Simulation summary

Calculations on CaPd$_{2}$Sn (Pmmn, #59) with r²SCAN yield a mean Bader basin volume (Ca) of 14.0 Å³, a mean Bader basin volume (Pd) of 23.3 Å³ and a mean Bader basin volume (Sn) of 24.5 Å³.
With r²SCAN, we obtain for Yb4Si2O7S3 (I41/amd) a sizes of spin moments (with spin-orbit coupling, Yb) of 0.62 μB and a net spin moment (with spin-orbit coupling) of 3.49 μB per formula unit.
With r2SCAN shifted to the HSE06 gap, we obtain for Sr$_{2}$Mn$_{2}$O$_{4}$Te (Pnma, #62) a calculated onset above band gap of 0.86 eV, an onset of direct absorption at 10 per μm of 3.45 eV, a direct absorption at 589 nm of 0.00 per μm and an efficiency of an ideal solar cell 0.5 μm thick by direct absorption of 1.9 %.
With r²SCAN, we obtain for MgZn$_{3}$S$_{4}$ (Pm, #6) a mean electron mass of 0.22 m_e.
Calculations on La2MgNi3P4 (P-4m2) with r²SCAN yield a states at the Fermi level of 0.30 per eV per atom.
Calculations on TaNi9Sn2 (P4/mmm) with r²SCAN yield a unscreened plasma energy of free electrons of 2.06 eV, a least unscreened plasma energy over polarisations of 1.30 eV, a lowest plasmon of 16.53 eV, a plasmonic quality −ε1/ε2 at 633 nm of 0.24, a sunlight absorbed by an opaque piece of 37 % and a daylight through a 10 nm film of 21 %.
With r2SCAN+U+rVV10, we obtain for CoBrF (C2/m, #12) an electrons per atom (filled shells, Co 3d) of 7.2, a band centre from the valence band top (filled shells, Co 3d) of -3.39 eV, an electrons per atom (filled shells, Br 4p) of 5.5, a band centre from the valence band top (filled shells, Br 4p) of -2.30 eV, an electrons per atom (filled shells, F 2p) of 5.7 and a band centre from the valence band top (filled shells, F 2p) of -4.67 eV.
Calculations on KTlZrBr6 (P-31c) with r2SCAN+rVV10 yield a quadrupole coupling size (Br) of 95.6 MHz and a highest NQR line (Br) of 51.8 MHz.
Calculations on MgRhSi$_{2}$ (Cmcm, #63) with r²SCAN yield a reflectance (450 nm) of 49 %, a reflectance (550 nm) of 48 %, a reflectance (633 nm) of 46 % and a reflectance (650 nm) of 46 %.
With r²SCAN, we obtain for Sc$_{3}$Ag$_{2}$Zn (P4/mmm, #123) a permittivity at 633 nm (ε1) of -2.2 and a permittivity at 633 nm (ε2) of 9.3.
With r²SCAN, we obtain for SrCu$_{4}$Ga$_{4}$ (I4/m, #87) an elastic constant (C16) of 12.4 GPa.
With r2SCAN+rVV10 shifted to the HSE06 gap, we obtain for RbAgPuS$_{3}$ (P2$_{1}$/m, #11) a refractive index at 589 nm (at 17° from c) of 2.34, a refractive index at 589 nm (at 35° from a) of 2.65 and a refractive index at 589 nm (along b) of 2.70.
With r²SCAN, we obtain for Hf$_{2}$ZrC$_{2}$ (R$\bar{3}$m, #166) a unscreened plasma energy of free electrons of 3.57 eV, a least unscreened plasma energy over polarisations of 3.06 eV, a lowest plasmon of 15.01 eV, a sunlight absorbed by an opaque piece of 52 %, a daylight through a 10 nm film of 30 % and a width of hyperbolic range of 0.00 eV.
With r²SCAN, we obtain for Ca$_{4}$Ga$_{3}$Sn (Pmm2, #25) an absorption of a small sphere in water (400 to 700 nm) of 19 μm²/μm³ and an absorption of a small sphere in water (700 to 1350 nm) of 7.4 μm²/μm³.
With r2SCAN+rVV10, we obtain for Rb3Ag2CaCl9 (P-3m1) a wavelength (dip in reflectance) of 470 nm and a reflectance (dip in reflectance) of 0.0 %.
With r2SCAN+rVV10, we obtain for rubidium disulfide (Rb$_{2}$S$_{2}$) (Immm, #71) a quadrupole coupling size (S) of 47.2 MHz and a highest NQR line (S) of 23.6 MHz.
With r²SCAN, we obtain for MnIrPd$_{6}$ (Fm$\bar{3}$m, #225) a shear modulus of 70.4 GPa, a Young's modulus of 189 GPa, a Poisson ratio of 0.34, a density of 12.5 g/cm³, a hydrostatic bulk modulus of 196 GPa and a universal anisotropy index of 1.4.
With r2SCAN + SOC, we obtain for Ga$_{8}$O$_{5}$(BO$_{4}$)(BO$_{3}$)$_{3}$ (Cm, #8) a valence spin splitting of 0.00 meV and a conduction spin splitting of 0.00 meV.
With HSE06, we obtain for Co$_{2}$Pd$_{2}$Pt (Immm, #71) a calculated band gap of 0.00 eV.
Calculations on TiRh$_{4}$Zn$_{2}$Sn (P4/mmm, #123) with r²SCAN yield a nearest neighbours (Rh–Zn) of 2.64 Å, a nearest neighbours (Ti–Rh) of 2.64 Å and a nearest neighbours (Rh–Sn) of 2.67 Å.
With r²SCAN, we obtain for RbMnRuAs$_{2}$ (I$\bar{4}$m2, #119) an interband ε2 (3 eV) of 7.7 and an interband ε2 (5 eV) of 6.1.
Calculations on SrRhIrP$_{2}$ (P3$_{2}$21, #154) with r²SCAN yield an electron density of states mass of 3.0 m_e, an effective density of conduction states at 300 K of 1.3e+20 per cm³, a distance to the next conduction band of 0.01 eV, a hole mass of 0.85 m_e, a hole density of states mass of 2.8 m_e and an effective density of valence states at 300 K of 1.1e+20 per cm³.
Calculations on Ca$_{2}$NiPd$_{3}$Sb$_{4}$ (P$\bar{4}$m2, #115) with r²SCAN yield a mean Bader charge (Ca) of 1.46 e, a mean Bader charge (Ni) of -0.23 e, a mean Bader charge (Pd) of -0.75 e and a mean Bader charge (Sb) of -0.11 e.
Calculations on Cs4GeSe4 (P42/nmc) with r2SCAN+rVV10 shifted to the HSE06 gap yield a refractive index at long wavelengths of 2.01, an electronic permittivity of 4.02, a refractive index at 589 nm of 2.10, a birefringence at long wavelengths of 0.017, a birefringence at 589 nm of 0.019 and a Abbe number of 13.
With r²SCAN, we obtain for MnMoN2 (Pbcm) an electrons per atom (filled shells, Mn 3d) of 5.3, a band centre from the valence band top (filled shells, Mn 3d) of -3.22 eV, an electrons per atom (filled shells, Mo 4d) of 4.3, a band centre from the valence band top (filled shells, Mo 4d) of -4.21 eV, an electrons per atom (filled shells, N 2p) of 4.2 and a band centre from the valence band top (filled shells, N 2p) of -5.09 eV.
Calculations on Rh$_{6}$Cu$_{5}$Sb (Cmmm, #65) with r²SCAN yield a volume of 13.4 Å³/atom.
With r²SCAN, we obtain for Ba$_{3}$SrCl$_{4}$F$_{4}$ (P4mm, #99) an electron mass (in the ab plane) of 0.47 m_e and an electron mass (along c) of 1.8 m_e.
With r2SCAN+U, we obtain for NaNpBr$_{4}$ (Imma, #74) a volume of 37.1 Å³/atom.
Calculations on CHF$_{2}$KO$_{4}$S$_{2}$ (P2$_{1}$/c, #14) with r2SCAN+rVV10 yield an elastic constant (C44) of 8.8 GPa, an elastic constant (C55) of 13.4 GPa, an elastic constant (C66) of 10.5 GPa, an elastic constant (C15) of 1.6 GPa, an elastic constant (C25) of -1.0 GPa and an elastic constant (C35) of -5.9 GPa.
With r²SCAN, we obtain for CsCa(N$_{3}$)$_{3}$·H$_{2}$O (P$\bar{1}$, #2) a volume of 15.1 Å³/atom.
Calculations on Tl5GaBr6 (C2/m) with r2SCAN+rVV10 yield a mean Bader charge (Tl) of 0.67 e, a mean Bader charge (Ga) of 0.67 e and a mean Bader charge (Br) of -0.67 e.
With r²SCAN, we obtain for La$_{3}$YNi$_{2}$ (C2/m, #12) an elastic constant (C11) of 47.1 GPa, an elastic constant (C12) of 29.1 GPa, an elastic constant (C13) of 21.3 GPa, an elastic constant (C22) of 54.6 GPa, an elastic constant (C23) of 29.0 GPa and an elastic constant (C33) of 50.9 GPa.